First-principles data

crystal & symmetry & functional & ⟨ħω_p⟩ [eV] \\
\hline
Zr2CBr2 & P-3m1 & r2SCAN+rVV10, from the Fermi surface & 2.19 \\
LaCuP2 & I4/mmm & r2SCAN+rVV10, from the Fermi surface & 4.70 \\